First-principles data

We ran PBE0-D3(BJ) on r2SCAN+rVV10 geometries on the reaction P=O + H2 → P(H)-OH of one molecule with one P=O bond in P-doped silica glass (PSG, atomic P/Si = 1/8, Si32P4O74 supercell) (single site picked for low TS energy, d(P=O) = 1.46 Å, attacked P coordination 4 O, double-bond O coordination 1 P) (remark: not checked against measurements; the glass is a bond-switching model) and found that its energy of the molecule beside the bond before it reacts (relative to the free gas and the empty glass) is -0.05 eV.
When the reaction As-Se + HF → As-F + H-Se of one molecule with one As-Se bond in As2Se3 glass (a single typical 2.41 Å bond between the attacked As (bound to 3 Se) and the leaving Se (bound to 2 As, bond angle 94°)) is calculated with r2SCAN+rVV10 (remark: not checked against measurements; a learned potential made the glass), the energy of the molecule beside the bond before it reacts (relative to the free gas and the empty glass) is -0.45 eV.
We ran rev-vdW-DF2 on r2SCAN+rVV10 geometries on the reaction Si-C + HBr → Si-Br + H-C of one molecule with one Si-C bond in amorphous SiOCN with 11 at.% H (Si40O40N18C10H14 model) (one 2.03 Å bond selected for a low-lying TS, attacked Si [1 O, 1 N, 2 C], leaving C [4 Si], angles 99°, 115°, 116° to the bond) (remark: not checked against measurements; the glass is a bond-switching model) and found that its energy of the molecule beside the bond before it reacts (relative to the free gas and the empty glass) is -0.54 eV.
When the reaction Si-C + CH3OH → Si-OCH3 + H-C of one molecule with one Si-C bond in hydrogenated amorphous silicon carbide (SiC:H) with 42% H (modelled as Si40C44H60) (at one 1.91 Å bond picked for a low transition state, with the attacked Si bonded to 1 H and 3 C, and the leaving C to 1 H and 3 Si at angles of 101°, 103° and 131° to the bond) is calculated with PBE0-D3(BJ) on r2SCAN+rVV10 geometries (remark: not checked against measurements; the glass is a bond-switching model), the energy of the molecule beside the bond before it reacts (relative to the free gas and the empty glass) is 0.20 eV.
When the reaction Ge-Se + HCl → Ge-Cl + H-Se of one molecule with one Ge-Se bond in GeSe2 glass (a single typical 2.35 Å bond between the attacked Ge (bound to 4 Se) and the leaving Se (bound to 2 Ge, bond angle 107°)) is calculated with PBE0-D3(BJ) on r2SCAN+rVV10 geometries (remark: not checked against measurements; a learned potential made the glass), the energy of the molecule beside the bond before it reacts (relative to the free gas and the empty glass) is 0.26 eV.
When the reaction Si-O + H2S → Si-SH + H-O of one molecule with one Si-O bond in Si2N2O glass (single site chosen for a low-energy transition state: bond length 1.63 Å, Si under attack with 3 O and 1 N neighbors, departing O with 2 Si neighbors and a bond angle of 122°) is calculated with r2SCAN on r2SCAN+rVV10 geometries (remark: not checked against measurements; a learned potential made the glass), the energy of the molecule beside the bond before it reacts (relative to the free gas and the empty glass) is 0.48 eV.
We ran rev-vdW-DF2 on r2SCAN+rVV10 geometries on the reaction Si-H + H2S → Si-SH + H2 of one molecule with one Si-H bond in hydrogenated amorphous silicon, with 10% H (modelled as H12Si108) (at one 1.49 Å bond picked as typical, with the attacked Si bonded to 1 H and 3 Si, and the leaving H to 1 Si) (remark: not checked against measurements; a learned potential made the glass; other bonds change too; some cells of the glass have a lower form) and found that its energy of the molecule beside the bond before it reacts (relative to the free gas and the empty glass) is 1.31 eV.
When the reaction Si-O + HBr → Si-Br + H-O of one molecule with one Si-O bond in SiOₓ (amorphous, x = 1.75, cell formula Si40O70) (a single typical 1.63 Å bond between the attacked Si (bound to 4 O) and the leaving O (bound to 2 Si, bond angle 137°)) is calculated with r2SCAN+rVV10 (remark: not checked against measurements; the glass is a bond-switching model), the energy of the molecule beside the bond before it reacts (relative to the free gas and the empty glass) is -0.16 eV.
When the reaction Si-C + CH3OH → Si-OCH3 + H-C of one molecule with one Si-C bond in organosilicate glass (SiCOH) with CH2 as a quarter of its bridges (modelled as Si32C16O48H32) (at one 1.88 Å bond picked as typical, with the attacked Si bonded to 2 O and 2 C, and the leaving C to 2 H and 2 Si at angles of 107°, 108° and 118° to the bond) is calculated with PBE0-D3(BJ) on r2SCAN+rVV10 geometries (remark: not checked against measurements; the glass is a bond-switching model), the energy of the molecule beside the bond before it reacts (relative to the free gas and the empty glass) is -0.57 eV.
When the reaction C=C + NH3 → C(NH2)-CH of one molecule with one C=C bond in hydrogen-containing amorphous carbon (36 at.% H, cell formula C96H54) (at one 1.35 Å bond picked as typical, with the attacked C bonded to 3 C, and the double bond's other C to 1 H and 2 C at angles of 120° and 124° to the bond) is calculated with r2SCAN on r2SCAN+rVV10 geometries (remark: not checked against measurements; the glass is a bond-switching model), the energy of the molecule beside the bond before it reacts (relative to the free gas and the empty glass) is -0.22 eV.
We ran rev-vdW-DF2 on r2SCAN+rVV10 geometries on the reaction Si-O + H2S → Si-SH + H-O of one molecule with one Si-O bond in HfSiO4 glass (a single typical 1.62 Å bond between the attacked Si (bound to 4 O) and the leaving O (bound to 2 Si, bond angle 138°)) (remark: not checked against measurements; a learned potential made the glass; the search is unsure in glasses with a metal) and found that its energy of the molecule beside the bond before it reacts (relative to the free gas and the empty glass) is 0.12 eV.
We ran PBE0-D3(BJ) on r2SCAN+rVV10 geometries on the reaction P-O + CH3OH → P-OCH3 + H-O of one molecule with one P-O bond in Si28B6P4O75 model of BPSG with three B and two P for every 14 Si (for one 1.58 Å P–O bond chosen for a low-energy transition state, attacked P bonded to 4 O, leaving O bonded to 1 P and 1 Si with a bond angle of 137°) (remark: not checked against measurements; the glass is a bond-switching model) and found that its energy of the molecule beside the bond before it reacts (relative to the free gas and the empty glass) is -0.57 eV.